First-principles data

According to PET-OMat-S (machine-learned potential), trigonal Zr3TaGa2 (P-3m1, #164) has a Hill-averaged shear modulus G_H of 49.14 GPa, an isotropic Young's modulus in the Voigt–Reuss–Hill (VRH) scheme of 129.3 GPa, a C11 of 191.9 GPa, a C12 of 98.47 GPa, a C13 of 70.32 GPa and a C33 of 194.0 GPa. According to MACE-MPA-0 (machine-learned potential), hexagonal Ga2CuAgO4 (P-6m2, #187) has a Hill-averaged shear modulus G_H of 52.51 GPa, an isotropic Young's modulus in the Voigt–Reuss–Hill (VRH) scheme of 139.3 GPa, a C11 of 203.9 GPa, a C12 of 75.05 GPa, a C13 of 74.80 GPa and a C33 of 394.6 GPa. According to MACE-MPA-0 (machine-learned potential), CdZn7S6Se2 (P3m1) has a Hill-averaged shear modulus G_H of 27.03 GPa, an isotropic Young's modulus in the Voigt–Reuss–Hill (VRH) scheme of 70.95 GPa, a C11 of 100.2 GPa, a C12 of 49.02 GPa, a C13 of 36.59 GPa and a C33 of 122.8 GPa. At the PET-OMAD-S (machine-learned potential) level, cubic W3Ge (Pm-3n, #223) shows a Hill-averaged shear modulus G_H of 112.9 GPa, an isotropic Young's modulus in the Voigt–Reuss–Hill (VRH) scheme of 295.3 GPa, a C11 of 479.7 GPa, a C12 of 143.4 GPa, a C44 of 86.06 GPa and an isotropic Poisson ratio (VRH) of 0.307. At the PET-OMAD-S (machine-learned potential) level, TiW5 (C2/m) shows a Hill-averaged shear modulus G_H of 98.36 GPa, an isotropic Young's modulus in the Voigt–Reuss–Hill (VRH) scheme of 261.4 GPa, an isotropic Poisson ratio (VRH) of 0.329, a longitudinal wave speed c_L in a polycrystal of 4.745 km/s, a v_t (polycrystal) of 2.397 km/s and a Debye temperature from elastic constants of 320.0 K. According to MACE-MPA-0 (machine-learned potential), cubic TiTaFeCo (F-43m, #216) has a Hill-averaged shear modulus G_H of 52.92 GPa, an isotropic Young's modulus in the Voigt–Reuss–Hill (VRH) scheme of 144.7 GPa, a C11 of 240.1 GPa, a C12 of 152.3 GPa, a C44 of 59.96 GPa and an isotropic Poisson ratio (VRH) of 0.367. According to PBEsol, trigonal zinc hexafluorogermanate (P-31c, #163) has a Hill-averaged shear modulus G_H of 32.75 GPa, an isotropic Young's modulus in the Voigt–Reuss–Hill (VRH) scheme of 77.87 GPa, a C11 of 69.45 GPa, a C12 of 14.90 GPa and a C13 of 27.15 GPa. At the PET-OMat-S (machine-learned potential) level, HfInS2 (R-3m) shows a Hill-averaged shear modulus G_H of 13.52 GPa, an isotropic Young's modulus in the Voigt–Reuss–Hill (VRH) scheme of 36.36 GPa, a C11 of 90.53 GPa, a C12 of 29.12 GPa, a C13 of 12.74 GPa and a C33 of 68.59 GPa. At the PET-MAD-S 1.6 (machine-learned potential) level, monoclinic Cu2Ga2SeTe3 (Cm, #8) shows a Hill-averaged shear modulus G_H of 24.12 GPa, an isotropic Young's modulus in the Voigt–Reuss–Hill (VRH) scheme of 62.90 GPa, an ω_max(Γ) of the simulation cell of 240.7 cm-1, a ΔE relative to the C2 configuration of 27.06 meV per atom, an isotropic Poisson ratio (VRH) of 0.304 and a longitudinal wave speed c_L in a polycrystal of 3.841 km/s. At the PET-OMat-S (machine-learned potential) level, trigonal Hf5Mo4 (P-3m1, #164) shows a Hill-averaged shear modulus G_H of 35.80 GPa, an isotropic Young's modulus in the Voigt–Reuss–Hill (VRH) scheme of 98.79 GPa, a C11 of 182.5 GPa, a C12 of 116.8 GPa, a C13 of 109.1 GPa and a C33 of 196.3 GPa. At the PET-OMAD-S (machine-learned potential) level, rhombohedral ScBiS3 (R3c, #161) shows a Hill-averaged shear modulus G_H of 24.96 GPa, an isotropic Young's modulus in the Voigt–Reuss–Hill (VRH) scheme of 66.30 GPa, a C11 of 98.11 GPa, a C12 of 54.08 GPa, a C13 of 48.68 GPa and a C33 of 82.70 GPa. At the MACE-MPA-0 (machine-learned potential) level, tetragonal Fe2Ni9Ge (P4/mmm, #123) shows a Hill-averaged shear modulus G_H of 93.09 GPa, an isotropic Young's modulus in the Voigt–Reuss–Hill (VRH) scheme of 242.2 GPa, a C11 of 288.2 GPa, a C12 of 158.3 GPa, a C13 of 162.3 GPa and a C33 of 281.0 GPa. At the rVV10 level, CH3N3O2Se (P-1) shows a Hill-averaged shear modulus G_H of 6.88 GPa, an isotropic Young's modulus in the Voigt–Reuss–Hill (VRH) scheme of 18.10 GPa and an isotropic Poisson ratio (VRH) of 0.315. At the MACE-MPA-0 (machine-learned potential) level, trigonal Rh3NiGa2 (P-3m1, #164) shows a Hill-averaged shear modulus G_H of 57.22 GPa, an isotropic Young's modulus in the Voigt–Reuss–Hill (VRH) scheme of 156.7 GPa, a C11 of 303.9 GPa, a C12 of 167.9 GPa, a C13 of 129.9 GPa and a C33 of 327.6 GPa. According to PET-OMat-S (machine-learned potential), monoclinic ordered Hg0.6Zn0.4Te (Cm, #8) has a Hill-averaged shear modulus G_H of 16.23 GPa, an isotropic Young's modulus in the Voigt–Reuss–Hill (VRH) scheme of 42.29 GPa, an isotropic Poisson ratio (VRH) of 0.303, a longitudinal wave speed c_L in a polycrystal of 2.918 km/s, a v_t (polycrystal) of 1.552 km/s and a Debye temperature from elastic constants of 159.7 K. According to SevenNet-l3i5 (machine-learned potential), LuIn3 (Pm-3m) has a Hill-averaged shear modulus G_H of 11.62 GPa, an isotropic Young's modulus in the Voigt–Reuss–Hill (VRH) scheme of 32.51 GPa, a C11 of 66.21 GPa, a C12 of 46.92 GPa, a C44 of 13.16 GPa and an isotropic Poisson ratio (VRH) of 0.398. According to MACE-MPA-0 (machine-learned potential), hexagonal MoCo7 (P-6m2, #187) has a Hill-averaged shear modulus G_H of 99.70 GPa, an isotropic Young's modulus in the Voigt–Reuss–Hill (VRH) scheme of 258.0 GPa, a C11 of 349.9 GPa, a C12 of 147.2 GPa, a C13 of 120.1 GPa and a C33 of 401.9 GPa. At the PET-OMAD-S (machine-learned potential) level, MgCdCu3Al (P63mc) shows a Hill-averaged shear modulus G_H of 50.35 GPa, an isotropic Young's modulus in the Voigt–Reuss–Hill (VRH) scheme of 128.9 GPa, a C11 of 171.1 GPa, a C12 of 60.13 GPa, a C13 of 58.08 GPa and a C33 of 185.9 GPa. According to PET-OMAD-S (machine-learned potential), PbVO3 (P4/mmm) has a Hill-averaged shear modulus G_H of 88.07 GPa, an isotropic Young's modulus in the Voigt–Reuss–Hill (VRH) scheme of 229.6 GPa, an isotropic Poisson ratio (VRH) of 0.303, a longitudinal wave speed c_L in a polycrystal of 5.909 km/s, a v_t (polycrystal) of 3.140 km/s and a Debye temperature from elastic constants of 464.4 K. According to PET-MAD-S 1.6+D3(BJ) (machine-learned potential), trigonal MgCd3Se2Te2 (P3m1, #156) has a Hill-averaged shear modulus G_H of 11.58 GPa, an isotropic Young's modulus in the Voigt–Reuss–Hill (VRH) scheme of 31.87 GPa, a C11 of 60.44 GPa, a C12 of 35.80 GPa, a C13 of 30.68 GPa and a C33 of 70.05 GPa. According to PET-MAD-S 1.6 (machine-learned potential), rhombohedral ZnSnCl6 (R-3, #148) has a Hill-averaged shear modulus G_H of 20.84 GPa, an isotropic Young's modulus in the Voigt–Reuss–Hill (VRH) scheme of 52.19 GPa, a C11 of 57.05 GPa, a C12 of 16.04 GPa, a C13 of 24.20 GPa and a C33 of 79.42 GPa. According to r²SCAN, CuIn3As2Se2 (P-4m2) has a Hill-averaged shear modulus G_H of 25.22 GPa, an isotropic Young's modulus in the Voigt–Reuss–Hill (VRH) scheme of 66.02 GPa, a C11 of 99.70 GPa, a C12 of 27.93 GPa, a C13 of 46.83 GPa and a C33 of 75.99 GPa. At the PET-OMat-S (machine-learned potential) level, Au2AgPd2Zn2 (C2/m) shows a Hill-averaged shear modulus G_H of 26.20 GPa, an isotropic Young's modulus in the Voigt–Reuss–Hill (VRH) scheme of 73.21 GPa, an isotropic Poisson ratio (VRH) of 0.397, a longitudinal wave speed c_L in a polycrystal of 3.511 km/s, a v_t (polycrystal) of 1.451 km/s and a Debye temperature from elastic constants of 193.5 K. At the PET-OMAD-S (machine-learned potential) level, hexagonal BaAg2Ga3 (P6/mmm, #191) shows a Hill-averaged shear modulus G_H of 30.57 GPa, an isotropic Young's modulus in the Voigt–Reuss–Hill (VRH) scheme of 78.61 GPa, a C11 of 97.40 GPa, a C12 of 40.38 GPa, a C13 of 39.58 GPa and a C33 of 118.4 GPa.